Simulation summary

formula; symmetry; case; theory; remark; electron affinity [eV]
ordered Mg₀.₅Zn₀.₅S₀.₅Se₀.₅; P6₃mc, No. 186; (101̄0) face, slab thickness = 10.4 Å; AM05; -; 3.57
tin bromide SnBr₂; P6₃/m, No. 176; (101̄0) face, slab thickness = 14.3 Å; HSE12s; -; 3.50
LaHBr2; P63/mmc; sheet, 2 layers; vdW-DF2; -; 4.04
ordered Mg₀.₅Cd₀.₅Se₀.₅Te₀.₅; R3m, No. 160; (112̄0) face, slab thickness = 11.0 Å; r²SCAN+D3(BJ)-ATM; -; 3.53
CdZn4S4Se; I-4m2; (100) surface, 7.8 Å film; DFT (r2SCAN); -; 3.66
titanium sulfide TiS₃; -; neutral S_Ti center in a sheet, supercell of 32 atoms; WC; doubtful; 4.94
ordered Si₀.₅Ge₀.₅; C2/m, No. 12; (001) face, slab thickness 13.4 Å, H-passivated; DFT (LDA); doubtful: the cell's symmetry or starting geometry may have kept it from a lower structure; 3.85
hafnium zirconium tin sulfide Hf₂ZrSn₂S₁₀; Cm, No. 8; two-dimensional crystal, 2L; r²SCAN+D3(BJ); -; 5.77
strontium vanadium oxide SrV₂O₆; C2/m, No. 12; (110) face, slab thickness = 6.7 Å; DFT-PBEsol; -; 4.11
CsSnFBr₂; P2₁/m, No. 11; (010) face, slab thickness = 10.9 Å; hybrid DFT (HSE06); -; 2.34
SrInP; P4/nmm; (100) surface, 4.3 Å film; DFT (r2SCAN); -; 3.25
K₃F₂Br; Immm, No. 71; (100) face, slab thickness = 6.4 Å; WC; -; 0.74
MgZn3SeTe3; Cm; (010) surface, 4.3 Å film; DFT (r2SCAN); -; 2.79
ordered In₀.₂Al₀.₈P₀.₂As₀.₈; Cm, No. 8; (010) face, slab thickness = 6.1 Å; rMS-RPBEl; -; 4.77
magnesium mercury telluride MgHg₂Te₃; Imm2, No. 44; (010) face, slab thickness = 6.9 Å; DFT (r2SCAN); -; 4.08
cesium thallium zinc antimonide CsTlZn₂Sb₂; P3̄m1, No. 164; (112̄0) face, slab thickness = 6.8 Å; DFT (r2SCAN); -; 2.88